{"formula": "Th(111) [Fm-3m]/CaF2(111) [Fm-3m] contact", "xc": "r2SCAN+rVV10 with HSE06 band edges", "remark": "this method failed a lab check: a barrier's change between two metals on one substrate", "electron injection barrier [eV]": 2.48, "hole injection barrier [eV]": 7.01}
{"formula": "CaTiO3(010) [Pnma] on a BaTe(100) [Fm-3m] substrate", "xc": "r2SCAN+rVV10 with HSE06 band edges", "valence band step from BaTe to CaTiO3 [eV]": -2.80, "conduction band step from BaTe to CaTiO3 [eV]": -0.915}
{"formula": "CdS(110) [F-43m]/InS(010) [Pnnm] stack", "xc": "r2SCAN+rVV10", "interfacial work of separation [J/m^2]": 0.803, "shortest interfacial contact distance [Å]": 2.46, "dipole potential step across the interface [eV]": -0.946}
{"formula": "amorphous Sc0.8Al0.2O1.5 deposited on 4H-SiC", "xc": "r2SCAN with hybrid band edges", "remark": "a learned potential made the glass; this method failed a lab check: barrier for electrons", "conduction band step from 4H-SiC to Sc0.8Al0.2O1.5 [eV]": 0.777}
{"formula": "RuO2(110) [P42/mnm]/NbIr3(100) [Pm-3m] stack, fit 2", "xc": "r2SCAN+rVV10", "interfacial work of separation [J/m^2]": 3.68, "shortest interfacial contact distance [Å]": 1.85, "contact potential difference V_CPD [eV]": 0.465}
{"formula": "HfTa5Ni6Al6", "sg": "Cm", "xc": "r2SCAN", "remark": "the magnetic order is undecided", "magnetic moment per atom [μ_B/atom]": 0.00}
{"formula": "tetragonal zirconia-type HfO2(001)–Nb(110) interface", "xc": "r2SCAN+rVV10", "remark": "this method failed a lab check: a work of adhesion's change between two substrates", "interfacial work of separation [J/m^2]": 2.37, "work of adhesion (limited to the metal's work of cohesion) [J/m^2]": 2.37, "wetting angle θ [deg]": 92.5}
{"formula": "ScZrTaOs3", "sg": "P4mm", "xc": "r2SCAN", "atomic volume [Å³ per atom]": 16.7}
{"formula": "Cu(100) [Fm-3m]/BeO(10-10) [P63mc] stack", "xc": "r2SCAN+rVV10", "remark": "this method failed a lab check: work of separation", "interfacial work of separation [J/m^2]": 0.881}
{"formula": "Ti(10-10) [P63/mmc]/NaBr(100) [Fm-3m] stack", "xc": "r2SCAN+rVV10", "shortest interfacial contact distance [Å]": 2.69, "dipole potential step across the interface [eV]": 1.35}
{"formula": "TaC(100) [Fm-3m]/ZnS(110) [F-43m] contact", "xc": "r2SCAN+rVV10 with HSE06 band edges", "remark": "this method failed a lab check: a barrier's change between two metals on one substrate", "electron injection barrier [eV]": 1.41, "hole injection barrier [eV]": 1.99}
{"formula": "Gd2O3(110) [Ia-3] on a GaP(110) [F-43m] substrate", "xc": "r2SCAN+rVV10 with HSE06 band edges", "remark": "4f levels left out", "valence band step from GaP to Gd2O3 [eV]": -2.85, "conduction band step from GaP to Gd2O3 [eV]": 0.328}
{"formula": "CaTe(100) [Fm-3m] on a RbNdSe2(10-14) [R-3m] substrate", "xc": "r2SCAN+rVV10 with HSE06 band edges", "remark": "4f levels left out", "valence band step from RbNdSe2 to CaTe [eV]": 0.997, "conduction band step from RbNdSe2 to CaTe [eV]": 0.512}
{"formula": "TaN(100) [Fm-3m]/LaOCl(001) [P4/nmm] stack", "xc": "r2SCAN+rVV10", "shortest interfacial contact distance [Å]": 2.94, "dipole potential step across the interface [eV]": 0.102}
{"formula": "P3221 SiO2(01-11) on R-3c AlF3(10-14)", "xc": "r2SCAN+rVV10 with HSE06 band edges", "valence band step from AlF3 to SiO2 [eV]": 3.12, "conduction band step from AlF3 to SiO2 [eV]": 0.241}
{"formula": "Rh(100) [Fm-3m]/TiSi(001) [Pnma] stack", "xc": "r2SCAN+rVV10", "interfacial work of separation [J/m^2]": 4.57, "shortest interfacial contact distance [Å]": 2.26, "contact potential difference V_CPD [eV]": 1.21}
{"formula": "BiVO4(010) [C2/c] on a ZrO2(100) [Pca21] substrate", "xc": "r2SCAN+rVV10 with HSE06 band edges", "valence band step from ZrO2 to BiVO4 [eV]": 0.610, "conduction band step from ZrO2 to BiVO4 [eV]": -1.75}
{"formula": "In0.125Ga0.875As0.125Sb0.875/In0.125Al0.875Sb on GaSb(001)", "xc": "HSE06+SOC", "conduction band step from In0.125Ga0.875As0.125Sb0.875 to In0.125Al0.875Sb [eV]": 0.648, "valence band step from In0.125Al0.875Sb to In0.125Ga0.875As0.125Sb0.875 [eV]": 0.299, "calculated E_g(In0.125Ga0.875As0.125Sb0.875) [eV]": 0.404, "calculated E_g(In0.125Al0.875Sb) [eV]": 1.35}
{"formula": "CdIn5Sn2O12", "sg": "R3", "xc": "r2SCAN", "ΔE_f [eV per atom]": -1.73}
{"formula": "Y4C5(010) [Pbam]/Li2Se(111) [Fm-3m] stack", "xc": "r2SCAN+rVV10", "shortest interfacial contact distance [Å]": 2.08, "dipole potential step across the interface [eV]": 0.274}
{"formula": "YNbO4(010) [C2/c] on a LuNbO4(010) [C2/c] substrate", "xc": "r2SCAN+rVV10 with HSE06 band edges", "valence band step from LuNbO4 to YNbO4 [eV]": 0.0608, "conduction band step from LuNbO4 to YNbO4 [eV]": 0.0413}
{"formula": "W(100) [Pm-3n]/MgS(100) [Fm-3m] contact", "xc": "r2SCAN+rVV10 with HSE06 band edges", "remark": "this method failed a lab check: a barrier's change between two metals on one substrate", "electron injection barrier [eV]": 1.34, "hole injection barrier [eV]": 2.50}
{"formula": "Ru4Si3(001) [Pnma]/AlGaN2(110) [Pmc21] [wurtzite (10-10)] stack, fit 2", "xc": "r2SCAN+rVV10", "remark": "this method failed a lab check: work of separation", "interfacial work of separation [J/m^2]": 2.62}
{"formula": "Fm-3m Pd(111) on Pm-3m RuAl(111)", "xc": "r2SCAN+rVV10", "interfacial work of separation [J/m^2]": 4.51, "shortest interfacial contact distance [Å]": 2.32, "contact potential difference V_CPD [eV]": 0.673}